Calculated properties

Q: What does r2SCAN give for Sc4C2SbF2 [P6_3/mmc, hexagonal]?
A: The elastic shear modulus is 62 GPa and the tensile modulus is 156 GPa.

Task: estimate the r2SCAN result for BiNb3O10 [P-1, triclinic].
Answer: elastic shear modulus 62 GPa and tensile modulus 158 GPa

Q: What does r2SCAN give for OsBe5 [F-43m, cubic]?
A: The elastic shear modulus is 85 GPa and the tensile modulus is 220 GPa.

Task: estimate the r2SCAN result for Ho4Si2As3 [P-3m1].
Answer: elastic shear modulus 52 GPa and tensile modulus 129 GPa

Q: What does r2SCAN give for Bi2CuO6 [I4/m, tetragonal]?
A: The elastic shear modulus is 19 GPa and the tensile modulus is 52 GPa.

Q: What does r2SCAN give for YNiSn [Pnma, orthorhombic]?
A: The elastic shear modulus is 48 GPa and the tensile modulus is 124 GPa.

Q: What does r2SCAN+rVV10 give for Li2VO3(OH) [P21]?
A: The elastic shear modulus is 23 GPa and the tensile modulus is 60 GPa.

Task: estimate the r2SCAN result for Zn(OH)F [Pnma].
Answer: elastic shear modulus 33 GPa and tensile modulus 88 GPa

Q: What does r2SCAN give for Na2Mo3Te4 [P-1, triclinic]?
A: The elastic shear modulus is 17 GPa and the tensile modulus is 42 GPa.

Task: estimate the r2SCAN result for Pm2Ti2O7 [Fd-3m, cubic].
Answer: elastic shear modulus 105 GPa and tensile modulus 269 GPa

Task: estimate the r2SCAN+rVV10 result for Hg6SiAs2S2F6 [P3m1, trigonal].
Answer: elastic shear modulus 5 GPa and tensile modulus 15 GPa

Task: estimate the r2SCAN result for CaLa2Al2TiO9 [P3c1, trigonal].
Answer: elastic shear modulus 107 GPa and tensile modulus 272 GPa

Task: estimate the r2SCAN result for LaNiPdP2 [P4/nmm, tetragonal].
Answer: elastic shear modulus 66 GPa and tensile modulus 171 GPa

Q: What does r2SCAN give for Nb6AlBi [P4/nmm, tetragonal]?
A: The elastic shear modulus is 28 GPa and the tensile modulus is 76 GPa.

Q: What does r2SCAN give for CoPt2 [P6_3/mmc, hexagonal]?
A: The elastic shear modulus is 90 GPa and the tensile modulus is 240 GPa.

Task: estimate the r2SCAN result for NaLiS [P4/nmm, tetragonal].
Answer: elastic shear modulus 26 GPa and tensile modulus 64 GPa

Task: estimate the r2SCAN+U result for Ni29Ir2O32 [Cm, monoclinic].
Answer: elastic shear modulus 97 GPa and tensile modulus 252 GPa

Task: estimate the r2SCAN+rVV10 result for SrZrSb [P4/nmm, tetragonal].
Answer: elastic shear modulus 33 GPa and tensile modulus 83 GPa

Task: estimate the r2SCAN result for TiTaAl2 [I4/mmm, tetragonal].
Answer: elastic shear modulus 81 GPa and tensile modulus 205 GPa

Q: What does r2SCAN+rVV10 give for ThNF [R-3m, rhombohedral]?
A: The elastic shear modulus is 68 GPa and the tensile modulus is 179 GPa.

Q: What does r2SCAN+rVV10 give for Ta2O5 [Cmmm, orthorhombic]?
A: The elastic shear modulus is 37 GPa and the tensile modulus is 98 GPa.
Experimentally, Ta2O5 (amorphous) has a Young's modulus of 140 GPa (500 nm thick deposited film, nanoindentation). Experimentally, Ta2O5 (phase not stated) has a shear modulus of 58 GPa (effective C44 of textured sputtered film, surface acoustic waves).

Task: estimate the r2SCAN result for CuTi4S8 [F-43m, cubic].
Answer: elastic shear modulus 36 GPa and tensile modulus 94 GPa

Q: What does r2SCAN give for NaCo3GeO8 [R-3m, rhombohedral]?
A: The elastic shear modulus is 43 GPa and the tensile modulus is 107 GPa.

Q: What does PBEsol give for Hf2Ru [P-3m1, trigonal]?
A: The elastic shear modulus is 34 GPa and the tensile modulus is 95 GPa.

Q: What does r2SCAN+rVV10 give for NiPt2 [P-3m1]?
A: The elastic shear modulus is 98 GPa and the tensile modulus is 259 GPa.

Q: What does r2SCAN give for Sc5ZrN6 [C2/m, monoclinic]?
A: The elastic shear modulus is 173 GPa and the tensile modulus is 412 GPa.

Q: What does r2SCAN+rVV10 give for CdIn2GeP4 [I-4, tetragonal]?
A: The elastic shear modulus is 36 GPa and the tensile modulus is 92 GPa.

Q: What does r2SCAN+rVV10 give for HgSc2SnS6 [I4_1/amd, tetragonal]?
A: The elastic shear modulus is 22 GPa and the tensile modulus is 59 GPa.

Q: What does r2SCAN give for Hg3Ti6N4 [P6_3/mmc, hexagonal]?
A: The elastic shear modulus is 86 GPa and the tensile modulus is 220 GPa.

Q: What does r2SCAN give for Li4Mg3O5 [R-3m]?
A: The elastic shear modulus is 101 GPa and the tensile modulus is 238 GPa.

Task: estimate the r2SCAN result for HfCo4Si2 [P42/mnm].
Answer: elastic shear modulus 78 GPa and tensile modulus 205 GPa

Q: What does r2SCAN+rVV10 give for WCoB [Pnma, orthorhombic]?
A: The elastic shear modulus is 219 GPa and the tensile modulus is 547 GPa.